DFT results

Q: What does RPBE//rev-vdW-DF2 give for the reaction Ru(Me-amd)2(CO)2* + H* → Ru(Me-amd)(CO)2* + HMe-amd* on Ru(0001) precovered with 10.1 H per nm² (1.59 nm² cell, HMe-amd: N,N'-dimethylacetamidine, Me-amd: N,N'-dimethylacetamidinate) (remark: the search may have missed a lower arrangement of the layer; the barrier may be too low, as DFT didn't follow the whole path; DFT didn't follow the whole path)?
A: The transition-state energy relative to the separately adsorbed reactants is 0.71 eV.

Task: estimate the transition-state theory on HSE06-D3(BJ)//r2SCAN+rVV10 result for the reaction [C5H13O2Si]* + Ru(tmm)(CO)3 → [C5H13O2Si]Ru(tmm)(CO)2* + CO (Ru(tmm)(CO)3 = tricarbonyl(trimethylenemethane)ruthenium) at a full inhibitor layer of trimethoxy(propyl)silane (bound by Si(nPr)(OMe)3 + H* → SiC5H13O2* + CH4O; 2.3 per nm²) on hydroxylated m-ZrO2(-111) surface (4.5 bridging OH/nm²) (1.33 nm² surface unit cell, gas-phase pressure of 10 Pa) (remark: not checked against measurements; from a constrained structure, not a true saddle; the final products' energy is unknown; with estimated vibrations).
Answer: log10 of the net turnover frequency in s⁻¹ at 150 °C, neglecting competing reactions -49.6, log10 of the net turnover frequency in s⁻¹ at 250 °C, neglecting competing reactions -40.2 and log10 of the net turnover frequency in s⁻¹ at 350 °C, neglecting competing reactions -33.8

Task: estimate the r2SCAN result for the V_{Ge}–H_{i} pair in alpha-quartz germanium oxide in P3_121 (charge state -1).
Answer: average partial charge from Bader analysis of 3 oxygen atoms 3.2 Å away from the defect center -1.27 e, O Bader charge (one atom, 3.3 Å from the defect center) -1.26 e, Ge Bader charge (one atom, 3.4 Å from the defect center) 2.49 e, average partial charge from Bader analysis of 2 oxygen atoms 3.6 Å away from the defect center -1.26 e, O Bader charge (one atom, 4.2 Å from the defect center) -1.25 e and O Bader charge (one atom, 4.3 Å from the defect center) -1.26 e

Q: What does r2SCAN+rVV10 give for the reaction O-H* + Ta(NtBu)(NMe2)3 → O-Ta(NtBu)(NMe2)2* + HNMe2 (Ta(NtBu)(NMe2)3 = (tert-butylimido)tris(dimethylamido)tantalum) at a full inhibitor layer of (dimethylamino)trimethylsilane (bound by SiMe3(NMe2) + H* → SiC3H9* + C2H7N; 0.7 per nm²) on methylated a-SiO2 representing SiOCH, with surface densities of 2.8 nm⁻² for Si-CH3 and 1.4 nm⁻² for OH (1.45 nm² surface unit cell) (remark: one patch of a glass that a learned potential made; the slab may have a lower form)?
A: The atoms-in-molecules (AIM) charge of the reacting O atom at the transition state is -1.55 e, the atoms-in-molecules (AIM) charge of the reacting H atom at the transition state is 0.57 e, the atoms-in-molecules (AIM) charge of the reacting Ta atom at the transition state is 2.50 e and the atoms-in-molecules (AIM) charge of the reacting N atom at the transition state is -1.24 e.